DFT results

Crystal  Case  Functional  Remark  Result
Cl substituting for Al at the coincidence interface of IrAl(110) with Ta-terminated WC-type TaN(0001)  one solute atom per 1.14 nm², matched at 9:16 surface cells, rotated by 5.9°, TaN strained by -0.4% and -4.2%  PBEsol  the same calculation in r2SCAN missed its lab check; an idealized interface, with no sites tried inside the TaN; the conductor would break within itself first  solute-induced change in the work of separation per solute atom in the Rice-Wang model, solute on the IrAl side after fracture (negative = embrittling) -1.73 eV
amorphous Si3N4 surface with 4.3 NH2 nm⁻² and 4.3 NH nm⁻²  reaction N-H* + Ru(EtCp)2 → N-Ru(EtCp)* + EtCpH (Ru(EtCp)2 = bis(ethylcyclopentadienyl)ruthenium) at a full inhibitor layer of CF3COOH (bound by CF3COOH + NH2* → C2O2F3* + NH3; 3.4 per nm²), less one molecule per cell,, 1.16 nm² cell, gas at 10 Pa  transition-state theory on ωB97M-V//r2SCAN+rVV10  not checked against measurements; its edge-sharing tetrahedra may be unusually reactive; one patch of a glass that a learned potential made; the slab has a lower form; with estimated vibrations  kB T² d ln k/dT for the reaction from the adsorbed state at 250 °C 3.25 eV; log10 of the rate constant from the adsorbed state in s⁻¹ at 250 °C -18.4; log10 of the backward rate constant (s⁻¹) at 250 °C 6.1; Arrhenius activation energy for desorption of the gaseous product at 250 °C 0.87 eV; log10[k_des(product) (s⁻¹)] at 250 °C 10.0; log10 of the reactive sticking coefficient at 250 °C -28.3
polar orthorhombic (Pca21) Hf0.5Zr0.5O2 with Sb on 12.5% of the cation sites and compensating vacancies on 3.12% of the O sites  stress-free, one quasi-random Hf14Zr14Sb4O62 cell, uniform polarization reversal with the polar and spacer layers swapping roles  HSE06 on r2SCAN+rVV10 geometries  not checked against measurements  ferroelectric switching energy barrier 45.7 meV per formula unit
the reaction AlBr2Cl* → AlBr2* + Cl* on Al-terminated Al3Ti(110)  -  RPBE//rev-vdW-DF2  -  activation barrier relative to the adsorbed reactant 0.19 eV; energy of the activated complex relative to the reactant in the gas phase -1.06 eV
hexagonal BN  H interstitial (H_i), at the measured lattice, charge +1, C3v symmetry  HSE06  -  H-N bond distance at the defect site 1.038 angstrom; d(H···N) from the defect H to the closest acceptor it faces 2.504 angstrom
Ga-doped wurtzite Zn0.67Mg0.33O with Ga on 12.5% of cation sites and charge-compensating vacancies on 6.25% of cation sites  stress-free, one quasi-random Zn23Mg16Ga6O48 cell  PBEsol  not checked against measurements  thickness-mode electromechanical coupling coefficient kt² 18.0 %
the gas-phase reaction CoCp(CO)2 → Co(CO)2 + Cp  -  a collision-limit estimate on ωB97M(2)//PBE0-D3(BJ) with Lindemann falloff  not checked against measurements; far from the other functionals  common logarithm of an upper bound to k in s⁻¹ at 300 °C, N2 bath gas at 100 Pa -23.6
methylated amorphous SiO2 with 2.8 Si-CH3/nm² and 1.4 OH/nm² (model of SiOCH)  imidazole adsorbed, 1.45 nm² cell  r2SCAN+rVV10  one patch of a glass that a learned potential made; the slab may have a lower form  change in the cell's dipole moment on adsorption (positive if its positive end points outward) -0.03 e Å; shift in the adsorption energy due to zero-point vibrations 0.06 eV; adsorption entropy ΔS_ads at 250 °C and 1 bar, harmonic approximation -178 J/(mol K)